Simulation summary

GeSc2SeTe3, sheet, -0.5% biaxial strain in its plane | HSEsol (remark: doubtful) | ionization potential 4.9 eV
Bi2As2SeTe2S3, sheet, on the lattice of Bi2Sb2SeTe2S3 | PBE0@PBE (remark: doubtful) | ionization potential 6.4 eV
moly disulfide, 2D form | DFT-PBEsol | ionization potential 6.0 eV
Sn3GeSe4, 2D form | DFT-PBEsol (remark: doubtful) | ionization potential 4.5 eV